First-principles data

crystal  space group  case  functional  result
tetragonal VNbW$_{2}$O$_{10}$  P4mm, No. 99  neutral oxygen monovacancy (next to 1 V and 1 W), calculated in a cell of 28 atoms  HSE06  computed largest E$_{g}$ near the Fermi energy 1.502 eV; computed energy separation between the highest filled and lowest empty states 0.922 eV; total spin moment per cell 2 μB; highest spin magnetic moment among all atomic sites 1.691 μB
rhombohedral Ca$_{2}$BiTaO$_{6}$  R-3, No. 148  lead on the bismuth site, 1 of 4 replaced  MS-B86bl  computed largest E$_{g}$ near the Fermi energy 1.629 eV; computed energy separation between the highest filled and lowest empty states 0.000 eV
triclinic Bi$_{2}$Sb$_{4}$STe$_{8}$  P1, No. 1  -  HSE06+D3(BJ)  computed largest E$_{g}$ near the Fermi energy 0.506 eV; computed energy separation between the highest filled and lowest empty states 0.506 eV
tetragonal LiCa$_{2}$NTe  P4/mmm, No. 123  neutral copper in an interstitial position, calculated in a cell of 30 atoms  TASK  computed largest E$_{g}$ near the Fermi energy 1.245 eV; computed energy separation between the highest filled and lowest empty states 0.000 eV
orthorhombic Cs$_{2}$TeOF$_{4}$  Cmcm, No. 63  bismuth on the tellurium site, 1 of 4 replaced  r2SCAN  computed largest E$_{g}$ near the Fermi energy 3.770 eV; computed energy separation between the highest filled and lowest empty states 1.821 eV
trigonal LaPtSbO$_{6}$  P312, No. 149  -  OFR2  computed largest E$_{g}$ near the Fermi energy 2.434 eV; computed energy separation between the highest filled and lowest empty states 2.434 eV
monoclinic aluminium niobate  -  sulfur on the oxygen site (site 1 of 4), 1 of 32 replaced  HSE06  computed largest E$_{g}$ near the Fermi energy 4.092 eV; computed energy separation between the highest filled and lowest empty states 4.092 eV
monoclinic ordered AlP$_{0.25}$As$_{0.75}$  Pm, No. 6  neutral arsenic monovacancy (site 3 of 3), calculated in a cell of 32 atoms  DD-RSH-CAM  computed largest E$_{g}$ near the Fermi energy 0.887 eV; computed energy separation between the highest filled and lowest empty states 0.715 eV; total spin moment per cell 1 μB; highest spin magnetic moment among all atomic sites 0.081 μB